- In-Ga-Zn oxide (amorphous, 3:1:1 metal atomic ratio), O atom (bonded to 2 In, 1 Ga and 1 Zn; 2.50 Å from the defect) at an O vacancy (charge 0; the missing O was bonded to 2 In and 2 Zn; nearest metals In at 1.7 Å, Zn at 2.1 Å, In at 2.2 Å, Zn at 2.6 Å and Ga at 3.2 Å): r2SCAN (remark: such values missed their lab check; a learned potential made the glass) ¹⁷O QCC (C_Q) 4.11 MHz, asymmetry parameter of the nuclear quadrupole interaction 0.79
- the reaction MoOBr4* → MoOBr3* + Br* on Si-terminated Mo3Si(110): harmonic transition-state theory on optB88-vdW//rev-vdW-DF2 (remark: the same calculation in rev-vdW-DF2 missed its lab check on barriers) log10 of the forward rate coefficient in s⁻¹ at 200 °C 11.5, log10 of the forward rate coefficient in s⁻¹ at 300 °C 11.7, log10 of the forward rate coefficient in s⁻¹ at 400 °C 11.8, log₁₀(k_−1/s⁻¹), reverse step, per site with θ = 1 for each reacting adsorbate, T = 300 °C 5.8, log10 of the reaction probability per incident gas molecule at 300 °C 0.0
- vacuum-separated HfO$_{2}$ (111) slab containing 2 cation planes and constructed from the nonpolar orthorhombic structure (space group Pbcn), indices based on a 4.9 × 5.7 × 5.2 Å unit cell, bare surfaces: r2SCAN+rVV10 (remark: not checked against measurements) cation Bader charge averaged over cation layer 1 on both sides (layer 1 = outermost) 2.61 e
- HfSiO$_{4}$ [I4$_{1}$/amd, no. 141], phosphorus dopant on a silicon site, charge -2, spin 1/2, about C1 symmetry, nucleus: P with 3 O at 1.66 to 1.80 Å and 1 Si at 2.44 Å, part of the defect and with the most spin: PBEsol on HSE06 geometries (remark: this charge is never the stable one) net unpaired spin inside the atomic Voronoi polyhedron 0.462 electrons
- SiH$_{2}$/(2×2)-O/Ru(0001) with a quarter monolayer of hcp-site O, molecular adsorption, coverage 0.99 nm⁻²: r2SCAN+rVV10 (remark: a bond of the surface opens) Q$_{Bader}$(adsorbate), net 1.12 e, ΔWF on adsorption 0.07 eV
- NH$_{2}$ adlayer on the Si-terminated ZrSi$_{2}$(021) surface (c < a < b), cell cross-section 0.92 nm^2: optB88-vdW//rev-vdW-DF2 (remark: not checked against measurements; the surface itself rearranges) average formation energy per adsorbate with respect to NH$_{3}$ and H$_{2}$ gases, 8.7 adsorbates/nm² -0.78 eV, average formation energy per adsorbate with respect to NH$_{3}$ and H$_{2}$ gases, 10.9 adsorbates/nm² -0.63 eV, average formation energy per adsorbate with respect to NH$_{3}$ and H$_{2}$ gases, 13.1 adsorbates/nm² -0.55 eV, average formation energy per adsorbate with respect to NH$_{3}$ and H$_{2}$ gases, 14.2 adsorbates/nm² -0.51 eV
- originally adsorbate-free Si(111) in the (2×2) adatom/rest-atom reconstruction, with 15.6 H nm⁻² added by adsorption, 1.53 nm^2 surface supercell: r2SCAN+rVV10 (remark: a rebuilt layer, which a real surface needn't reach; this method missed its lab check on level shifts) vacuum-referenced valence-band maximum (VBM) of the slab -4.99 eV, lowest empty electronic level of the slab, measured from vacuum -3.68 eV
- C substituting for Si at the Σ11 (113)[1-10] symmetric tilt grain boundary in fluorite CoSi2, 1.07 solute atoms per nm²: r2SCAN + Landauer transport (remark: this method missed its lab check on pure metals' clean boundaries) segregation-induced change in GB specific resistance 0.080 fΩ m², resistance–area product (RA) 2.04 fΩ m², mean probability of electron backscattering at the interface 62.1 %, area-normalised Landauer conductance, G/A 0.3037 ×10¹⁵ S/m²
- isolated neutral He–Re diatomic system, lowest electronic state found, relative to the separated-atom limit: scalar-relativistic PBE0 (remark: not checked against measurements; lacks spin-orbit coupling, which matters here) interaction energy at a separation of 3.25 Å 0.034 eV
- amorphous In-Ga oxide (In:Ga = 1:2), O atom (bonded to 2 In and 2 Ga; 3.16 Å from the defect) at interstitial H (charge -1; as H on metal; nearest metals In at 1.8 Å, Ga at 2.1 Å, Ga at 3.1 Å, Ga at 3.4 Å and Ga at 3.7 Å): r2SCAN (remark: not checked against measurements; a learned potential made the glass; usually not the lowest form at this charge; without the cell's charged background, about 0.2 eV higher per unit of positive charge; with the core hole its sign may differ) O 1s BE shift (initial state only) vs. mean O BE of the defect-free film -0.57 eV, initial-state O 1s core-level binding energy shift relative to the same atom in the defect-free structure -0.21 eV
- In-Ga-Zn oxide (amorphous, 2:1:2 metal atomic ratio), In atom (bonded to 6 O; 2.96 Å from the defect) at an O vacancy holding two H (charge +2; as one H on metal and a hydroxyl; the missing O was bonded to 2 In, 1 Ga and 1 Zn; nearest metals Zn at 1.9 Å, In at 2.2 Å, Ga at 2.4 Å, In at 2.6 Å and Zn at 3.2 Å): LAK on r2SCAN geometries (remark: such values missed their lab check, which had only other elements; a learned potential made the glass) ¹¹⁵In nuclear quadrupole coupling constant (C_Q) 143 MHz
- initially clean Ge(100)-p(2×2) with buckled dimers after adsorption of 4.7 HF molecules per nm², 1.28 nm^2 surface supercell: RPBE//r2SCAN+rVV10 (remark: a rebuilt layer, which a real surface needn't reach; r2SCAN+rVV10 missed its lab check on level shifts) vacuum level offset between the modified and unmodified surfaces (modified minus unmodified), referenced to the bulk-like region of the slab 0.56 eV
- low-density a-InGaZnO$_{4}$ model with ρ = 4.75 g·cm⁻³, O atom (bonded to 1 In and 2 Zn at 1.82 to 2.06 Å), pristine, quenched model 5: r2SCAN (remark: such values missed their lab check; a learned potential made the glass) ¹⁷O QCC (C_Q) 3.64 MHz, asymmetry parameter of the nuclear quadrupole interaction 0.76
- Si$_{4}$O$_{5}$N$_{2}$/Si(001), Si dangling bond (backed by three Si, a centre of the Pb family) near the interface, 0.9 Å into the Si from interface 1, total charge +1, reaction: among the atoms of Si-H + H in a bond of the channel, a step that breaks Si-H and Si-H and forms Si-Si and H-H: r2SCAN (remark: one path at one site in one model; a more direct path may be much lower; the end is hardly a minimum; the end differs between HSE06 and r2SCAN; a lower spin state wasn't relaxed; only H's modes are counted; the same calculation in HSE06 missed its lab check) zero-point energy correction to the forward activation energy, with hydrogen -0.026 eV, ΔZPE of the forward barrier for D -0.018 eV, change in reverse barrier height due to zero-point energy, H case -0.016 eV, ΔZPE of the reverse barrier with deuterium -0.011 eV, reaction-energy shift from zero-point motion for ¹H -0.010 eV, difference in zero-point energy between products and reactants, with deuterium -0.007 eV
- the gas-phase dissociation LiI → Li + I: r2SCAN-D4//ωB97X-D3(BJ) (remark: not checked against measurements) bond dissociation energy at 0 K 3.47 eV
- benzene adsorbed on fluorinated α-Al2O3(0001), with 15.3 bridging F per nm², coverage 0.73 per nm², intact: rev-vdW-DF2//r2SCAN+rVV10 (remark: not checked against measurements) adsorption energy E$_{ads}$ (negative = exothermic) -0.31 eV
- the aqueous cleavage of the Si-Si bond of SiH2-SiH2 in the ring SiH2(SiH2)3 (a cluster model of amorphous silicon) by HF2⁻, 3 further explicit waters, etchant at 1 mol/L, associative path: ωB97M-V/SMD//B3LYP-D4 (remark: this method missed its lab check) ΔG‡ component at 25 °C from the electronic energy in vacuum -75.0 kJ mol⁻¹, solvation contribution to the Gibbs free energy of activation (implicit solvent, 25 °C) 73.5 kJ mol⁻¹, ΔZPVE term in ΔG‡ (25 °C) 7.7 kJ mol⁻¹, thermal contribution to the activation enthalpy (excluding zero-point energy) at 25 °C 2.4 kJ mol⁻¹, entropy correction (-TΔS) to the Gibbs activation energy at 25 °C 46.8 kJ mol⁻¹
- h-BN-like bulk AlN (layers kept flat) with 8.33 cat.% La overall and alternating La-containing and La-free basal planes, Al$_{44}$La$_{4}$N$_{48}$ supercell, zero stress: r2SCAN+rVV10 (remark: not checked against measurements) a-axis lattice parameter 3.406 Å, c-axis lattice constant 4.233 Å
- substitutional defect Sc_Mo in an unsupported 2H-MoS$_{2}$ sheet one monolayer thick: HSE06 (remark: a further charge may be stable) stable charge state, max. 0.00 e, lowest stable charge state -2 e
- 5-layer stack of GaS in AbbA CaaC AbbA CaaC AbbA stacking, site letters run upward through the stack, cations lowercase and anions uppercase: r2SCAN+rVV10 a (fixed at the monolayer value) 3.576 Å
- α-quartz SiO$_{2}$ [P3$_{2}$21, no. 154], hydrogen interstitial next to an arsenic dopant on a silicon site, ground-state configuration in each charge state: HSE06 (remark: the pair may not be bound; not checked against measurements) thermodynamic transition level ε(0/-2) relative to the valence band maximum at a hydrostatic volumetric strain of -1.5% 6.928 eV, thermodynamic transition level ε(0/-2) relative to the valence band maximum at a hydrostatic volumetric strain of +1.5% 6.906 eV, (0/-2) charge transition level above the VBM at -2% biaxial strain in the (001) plane 6.905 eV, Fermi level above E$_{V}$ at which the stable charge state changes between 0 and -2, for the lowest-energy defect orientation at -1% strain under uniaxial stress along [100] 6.922 eV, Fermi level above E$_{V}$ at which the stable charge state changes between 0 and -2, for the lowest-energy defect orientation at +1% strain under uniaxial stress along [100] 6.901 eV
- Gd-substituted polar orthorhombic Hf$_{0.5}$Zr$_{0.5}$O$_{2}$ with Gd on 6.25% of cation sites and 1.56% of the O sites vacant to compensate it, stress-free, one Hf$_{15}$Zr$_{15}$Gd$_{2}$O$_{63}$ SQS, homogeneous ferroelectric reversal along the tetragonal-mediated path: HSE06 on r2SCAN+rVV10 geometries (remark: the tetragonal structure is distorted; 4f levels left out) computed band gap (at the transition state) 5.26 eV
- doubly H-occupied O vacancy in amorphous indium gallium zinc oxide (In:Ga:Zn = 3:1:2): r2SCAN (remark: a learned potential made the glass; not checked against measurements) standard deviation over sites of the reaction energy per H for filling the vacancy from H$_{2}$ gas, charge state 0 empty and 0 filled, Fermi level at the CBM 0.21 eV, standard deviation over sites of the reaction energy per H for filling the vacancy from H$_{2}$ gas, charge state +2 empty and 0 filled, Fermi level at the CBM 0.21 eV
- the gas-phase protolysis MoOCl4 + HI → MoOCl3I + HCl: CCSD(T)//ωB97X-D3(BJ) (remark: the same calculation in ωB97M-V missed its lab check on transition metals' reaction enthalpies) enthalpy of reaction at 298 K -7.5 kJ mol⁻¹